{"compound": "β-SiC", "system": "H-on-C substitution, 1×10²⁰ cm⁻³ neutral defects, each with 1 unpaired electron and hydrogen relaxed off-center", "method": "PBEsol (partly with r2SCAN force constants) + T-matrix and Boltzmann transport", "remark": "the same calculation in r2SCAN missed its lab check; leaves out scattering by the defect's spin or reorientation; may not be converged in the phonon mesh; from a small supercell, whose images affect the defect strongly", "lattice thermal conductivity reduction at 300 K [%]": 64, "excess thermal resistivity at 300 K [m K/kW]": 3.7}